Computed values

Task: estimate the r2SCAN meta-GGA result for magnesium rhenium nitride (Mg2ReN3) (C2/m, #12).
Answer: cell volume per atom 10 Å³ per atom

Task: estimate the r2SCAN meta-GGA result for yttrium zirconium oxide (Y2Zr5O13) (P-1, #2).
Answer: magnetic moment per atom 0.0 Bohr magnetons per atom

Q: What does r2SCAN meta-GGA give for titanium mercury boride (Ti5HgB8) (P-6m2, #187)?
A: The magnetic moment per atom is 0.0 Bohr magnetons per atom.

Q: What does r2SCAN meta-GGA give for sodium hafnium nitride (Na2Hf3N4) (R-3m, #166)?
A: The incompressibility is 94 GPa.

Q: What does r2SCAN meta-GGA give for lithium scandium sulfide (LiScS2) (R-3m, #166)?
A: The cell volume per atom is 18 Å³ per atom.

Q: What does the study of doping limits (r2SCAN+rVV10, against HSE06's band edges) give for PbBi2O4 (C2/m)?
A: The p-type pinning level E_pin − E_VBM is 1.60 eV.

Q: What does the study of adsorption in HSE06 (starting from r2SCAN+rVV10's structures) give for the (11-20) surface of Li2ThI6 (P-31c) (slab: large)?
A: The CO adsorption energy (HSE06) is -0.25 eV.

Q: What does r2SCAN meta-GGA give for titanium tantalum carbide (TiTa2C3) (P-3m1, #164)?
A: The mass density is 11.42 g/cm3, the decomposition energy (negative if stable) is 22 meV/atom, the crystal binding energy relative to isolated atoms is 8.07 eV atom⁻¹ and the density of states at the Fermi level is 0.29 per eV per atom.

Task: estimate the r2SCAN meta-GGA result for a (110) slab of CdIr5NiMgB2 (Cmmm, #65).
Answer: γ_surf 2.2 J/m2

Task: estimate the r2SCAN meta-GGA result for Sc37Si30S7 (Amm2, #38).
Answer: percentage of total facet area from the dominant form in the equilibrium morphology 66 % and elongation of the Wulff polyhedron 1.14

Task: estimate the r2SCAN meta-GGA result for CsKAgPO4 (Pnma).
Answer: mass density 4.32 g/cm3, decomposition energy (negative if stable) 2 meV/atom and crystal binding energy relative to isolated atoms 4.39 eV atom⁻¹

Q: What does r2SCAN+U give for iron titanium tin oxide (FeTi5Sn2O16) (Pmmm, #47)?
A: The cell volume per atom is 11 Å³ per atom.

Q: What does r2SCAN meta-GGA give for Li2SrBr4 (Cmc21)?
A: The formation enthalpy is -2.0 eV atom⁻¹.

Q: What does r2SCAN+rVV10 give for calcium palladium telluride (CaPdTe) (F-43m, #216)?
A: The incompressibility is 70 GPa.

Task: estimate the r2SCAN+rVV10 result for Cu2NS4 (C2/m, #12).
Answer: cell volume per atom 17 Å³ per atom

Task: estimate the r2SCAN meta-GGA result for cobalt manganese rhodium oxide (CoMn2Rh3O8) (R-3m, #166).
Answer: magnetic moment per atom 0.0 Bohr magnetons per atom